DFT results

Calculations on ZnMnFeO$_4$ (space group C2/c) with r2SCAN+U yield a mean atomic volume of 10.8 Å³ per atom. With HSEsol, we obtain for Na$_2$BaSnTe$_4$ (space group I$\bar{4}$2m) a mean atomic volume of 32.7 Å³ per atom. With r2SCAN+rVV10, we obtain for BiMgO2Br (space group Amm2) a mean atomic volume of 18.1 Å³ per atom. Calculations on NaCu$_3$Te$_2$ (space group R$\bar{3}$m) with r2SCAN+D3 yield a mean atomic volume of 19.9 Å³ per atom. With r2SCAN, we obtain for Na$_2$Hf$_2$Sb$_2$O (space group I4/mmm) a mean atomic volume of 22.6 Å³ per atom. Calculations on KNaS (space group P$\bar{4}$3m) with r2SCAN yield a mean atomic volume of 28.2 Å³ per atom. Calculations on NaLuRh$_4$B$_4$ (space group F222) with r2SCAN yield a mean atomic volume of 13.9 Å³ per atom. With PBE, we obtain for Na$_2$Mo$_2$O$_7$ (space group P$\bar{3}$1m) a mean atomic volume of 19.5 Å³ per atom. Calculations on Sr$_2$ZrGeO$_6$ (space group R32) with r2SCAN yield a mean atomic volume of 12.5 Å³ per atom. Calculations on Ni3Si (space group P63/mmc) with r2SCAN yield a mean atomic volume of 10.4 Å³ per atom. With r2SCAN, we obtain for ScBe$_2$CN (space group P3m1) a mean atomic volume of 8.7 Å³ per atom. Calculations on Cs$_2$NiTcO$_6$ (space group P$\bar{1}$) with r2SCAN+U yield a mean atomic volume of 20.7 Å³ per atom. Calculations on Tl$_2$WO$_4$ (space group C2) with PBE yield a mean atomic volume of 21.6 Å³ per atom. Calculations on Zr$_3$Nb$_7$C$_3$ (space group P4/mmm) with r2SCAN yield a mean atomic volume of 16.0 Å³ per atom. Calculations on KNiCrF6 (space group P42/mmc) with PBE yield a mean atomic volume of 13.9 Å³ per atom. Calculations on LiNbOsSn (space group F$\bar{4}$3m) with r2SCAN yield a mean atomic volume of 15.8 Å³ per atom.